First-principles data

cubic Ge(110)/monoclinic Cu2SiSe3(010)
functional: r2SCAN+rVV10
work of separation: 1.67 J m-2
minimum distance across the interface d_min: 2.30 Å
interface dipole: -0.108 eV

trigonal Ta2C(01-11)/orthorhombic SrHfO3(010)
functional: r2SCAN+rVV10
remark: this method failed a lab check: work of separation
work of separation: 2.05 J m-2

monoclinic Ta2Te3(20-1)/hexagonal Cr2AlC(10-10)
functional: r2SCAN+rVV10
work of separation: 0.523 J m-2
minimum distance across the interface d_min: 2.60 Å
work function difference (Ta2Te3 minus Cr2AlC): 0.317 eV

rhombohedral Bi4Se3(0001)/cubic LaRu2(111)
functional: r2SCAN+rVV10
work of separation: 2.14 J m-2
minimum distance across the interface d_min: 2.41 Å
work function difference (Bi4Se3 minus LaRu2): 1.59 eV

Im-3m Ta(110) on P21212 Pd7Se4(110)
functional: r2SCAN+rVV10
work of separation: 4.01 J m-2
minimum distance across the interface d_min: 2.63 Å
work function difference (Ta minus Pd7Se4): -0.0684 eV

tetragonal Pt2Si(101)/hexagonal Hf(10-10)
functional: r2SCAN+rVV10
work of separation: 4.25 J m-2
minimum distance across the interface d_min: 2.58 Å
work function difference (Pt2Si minus Hf): 1.04 eV

tetragonal In(001)/hexagonal PdTe(10-11), lattice match 4
functional: r2SCAN+rVV10
work of separation: 1.57 J m-2
minimum distance across the interface d_min: 2.64 Å
work function difference (In minus PdTe): -0.866 eV

Tl(0001) in contact with Si-terminated La2SiO5(010) (X1 oxyorthosilicate type)
functional: r2SCAN+rVV10
remark: this method failed a lab check: a work of adhesion's change between two substrates
work of separation: 0.470 J m-2
work of adhesion (capped at twice the metal surface energy): 0.469 J m-2
Young contact angle θY: 90.0 degrees

Fm-3m Pt(110) on P63/mmc MnSb(10-11), fit 3
functional: r2SCAN+rVV10
work of separation: 3.93 J m-2
minimum distance across the interface d_min: 2.55 Å
work function difference (Pt minus MnSb): 1.90 eV

cubic LaNi2(100)/hexagonal Hf(10-10)
functional: r2SCAN+rVV10
work of separation: 3.43 J m-2
minimum distance across the interface d_min: 2.53 Å
work function difference (LaNi2 minus Hf): -0.544 eV

Fm-3m Pd(100) on Pmc21 AlInN2(010) [wurtzite (10-10)]
functional: r2SCAN+rVV10
remark: this method failed a lab check: work of separation
work of separation: 2.99 J m-2

I41/amd HfSiO4(100) on I41/a NbO2(100)
functional: r2SCAN+rVV10
work of separation: 1.16 J m-2
minimum distance across the interface d_min: 2.08 Å
interface dipole: 0.559 eV

P42/nmc ZrO2(100) on P63mc GaN(11-20)
functional: r2SCAN+rVV10
work of separation: 1.46 J m-2
minimum distance across the interface d_min: 1.90 Å
interface dipole: -1.67 eV

Fm-3m LaSe(100) on F-43m BeS(100)
functional: r2SCAN+rVV10
remark: this method failed a lab check: work of separation
work of separation: 0.890 J m-2

cubic Ca2Ta2O7(110)/cubic Rb2PbCl6(110)
functional: r2SCAN+rVV10
work of separation: 0.604 J m-2
minimum distance across the interface d_min: 2.81 Å
interface dipole: -0.771 eV

orthorhombic Pd7Se4(100)/cubic Cu(110), lattice match 4
functional: r2SCAN+rVV10
work of separation: 2.58 J m-2
minimum distance across the interface d_min: 2.39 Å
work function difference (Pd7Se4 minus Cu): 0.656 eV